| Formula | Symmetry | Theory | Remark | Result |
|---|---|---|---|---|
| Rb2TlCl3 | Immm | r2SCAN+rVV10 | - | elastic constant (C44) 3.4 GPa; elastic constant (C55) 21.9 GPa; elastic constant (C66) 3.5 GPa |
| HfSnTe4 | Cmc2_1 | r2SCAN+rVV10 | - | elastic constant (C44) 13.3 GPa; elastic constant (C55) 20.2 GPa; elastic constant (C66) 15.5 GPa |
| MgIn2N2 | R-3m | DFT-r2SCAN | - | elastic constant (C11) 216 GPa; elastic constant (C12) 84.3 GPa; elastic constant (C13) 42.1 GPa; elastic constant (C33) 262 GPa; elastic constant (C44) 45.6 GPa; elastic constant (C14) -4.3 GPa |
| CuAlGeTe4 | I-4 | r2SCAN+rVV10 | - | elastic constant (C16) 0.0 GPa |
| NbRhGa | P6_3/mmc | DFT-r2SCAN | - | elastic constant (C11) 337 GPa; elastic constant (C12) 163 GPa; elastic constant (C13) 118 GPa; elastic constant (C33) 372 GPa; elastic constant (C44) 44.3 GPa |
| CaTi4Rh5 | P4/mmm | DFT-r2SCAN | - | elastic constant (C11) 187 GPa; elastic constant (C12) 118 GPa; elastic constant (C13) 114 GPa; elastic constant (C33) 250 GPa; elastic constant (C44) 45.3 GPa; elastic constant (C66) 57.2 GPa |
| Zr2Co3Ni | R-3m | DFT-r2SCAN | - | elastic constant (C11) 284 GPa; elastic constant (C12) 145 GPa; elastic constant (C13) 97.1 GPa; elastic constant (C33) 214 GPa; elastic constant (C44) 60.7 GPa; elastic constant (C14) 13.4 GPa |
| La2Rh4Ge3As | P-4m2 | DFT-r2SCAN | - | elastic constant (C11) 213 GPa; elastic constant (C12) 94.6 GPa; elastic constant (C13) 112 GPa; elastic constant (C33) 198 GPa; elastic constant (C44) 61.0 GPa; elastic constant (C66) 44.9 GPa |
| BaSe2O5 | P2_1/c | DFT-r2SCAN | - | elastic constant (C44) 18.3 GPa; elastic constant (C55) 18.6 GPa; elastic constant (C66) 17.2 GPa; elastic constant (C15) -1.6 GPa; elastic constant (C25) 7.1 GPa; elastic constant (C35) -0.7 GPa |
| La2ZnTi3O10 | I-4m2 | DFT-r2SCAN | - | elastic constant (C11) 337 GPa; elastic constant (C12) 97.1 GPa; elastic constant (C13) 115 GPa; elastic constant (C33) 147 GPa; elastic constant (C44) 65.8 GPa; elastic constant (C66) 100 GPa |
| Mg2InMoO6 | P1 | r2SCAN+U | - | elastic constant (C44) 76.5 GPa; elastic constant (C55) 71.4 GPa; elastic constant (C66) 84.1 GPa; elastic constant (C14) 8.4 GPa; elastic constant (C15) -13.0 GPa; elastic constant (C16) 7.3 GPa |
| AgMo3O4(PO4)3 | P-1 | r2SCAN+U | - | elastic constant (C44) 30.4 GPa; elastic constant (C55) 28.4 GPa; elastic constant (C66) 12.8 GPa; elastic constant (C14) 0.1 GPa; elastic constant (C15) -2.9 GPa; elastic constant (C16) -0.1 GPa |
| Cr2MnIrN | Pmm2 | DFT-r2SCAN | - | elastic constant (C44) 99.9 GPa; elastic constant (C55) 92.9 GPa; elastic constant (C66) 103 GPa |
| ZrMn6Ge5Sb | P-6m2 | DFT-r2SCAN | - | elastic constant (C11) 237 GPa; elastic constant (C12) 75.9 GPa; elastic constant (C13) 56.6 GPa; elastic constant (C33) 275 GPa; elastic constant (C44) 78.7 GPa |
| LaNbPt2Sn2 | Pmn2_1 | DFT-r2SCAN | - | elastic constant (C11) 196 GPa; elastic constant (C12) 82.5 GPa; elastic constant (C13) 82.1 GPa; elastic constant (C22) 157 GPa; elastic constant (C23) 74.2 GPa; elastic constant (C33) 190 GPa |
| C11H14Cl2O | P2_1 | r2SCAN+rVV10 | - | elastic constant (C11) 15.0 GPa; elastic constant (C12) 7.6 GPa; elastic constant (C13) 11.1 GPa; elastic constant (C22) 14.3 GPa; elastic constant (C23) 10.0 GPa; elastic constant (C33) 17.5 GPa |
| TaMnSi | Amm2 | DFT-r2SCAN | - | elastic constant (C11) 238 GPa; elastic constant (C12) 139 GPa; elastic constant (C13) 133 GPa; elastic constant (C22) 273 GPa; elastic constant (C23) 72.2 GPa; elastic constant (C33) 320 GPa |
| AgBi(CO3)2 | C2/c | DFT-r2SCAN | elastically unstable | elastic constant (C11) 103 GPa; elastic constant (C12) 52.3 GPa; elastic constant (C13) 48.1 GPa; elastic constant (C22) 45.2 GPa; elastic constant (C23) 33.4 GPa; elastic constant (C33) 128 GPa |
| Hf5Si3N | P6_3/mcm | DFT-r2SCAN | - | elastic constant (C11) 356 GPa; elastic constant (C12) 102 GPa; elastic constant (C13) 79.6 GPa; elastic constant (C33) 325 GPa; elastic constant (C44) 111 GPa |
| C6H15NO2 | P-1 | r2SCAN+rVV10 | - | elastic constant (C44) 4.5 GPa; elastic constant (C55) 6.8 GPa; elastic constant (C66) 6.8 GPa; elastic constant (C14) 2.0 GPa; elastic constant (C15) -1.0 GPa; elastic constant (C16) -0.5 GPa |
| ordered CaPd2Ga1.5Al0.5 | P-4m2 | DFT-r2SCAN | - | elastic constant (C11) 104 GPa; elastic constant (C12) 84.1 GPa; elastic constant (C13) 92.0 GPa; elastic constant (C33) 132 GPa; elastic constant (C44) 36.7 GPa; elastic constant (C66) 34.6 GPa |
| V2WMo2 | C2/m | DFT-r2SCAN | - | elastic constant (C44) 86.3 GPa; elastic constant (C55) 92.3 GPa; elastic constant (C66) 131 GPa; elastic constant (C15) -20.4 GPa; elastic constant (C25) -15.7 GPa; elastic constant (C35) 31.0 GPa |
| La5Mg24 | I-43m | DFT-r2SCAN | - | elastic constant (C11) 63.2 GPa; elastic constant (C12) 20.8 GPa; elastic constant (C44) 12.5 GPa |
| Zr8Fe2Pd | C2/m | DFT-r2SCAN | - | elastic constant (C11) 140 GPa; elastic constant (C12) 89.8 GPa; elastic constant (C13) 68.9 GPa; elastic constant (C22) 154 GPa; elastic constant (C23) 92.0 GPa; elastic constant (C33) 150 GPa |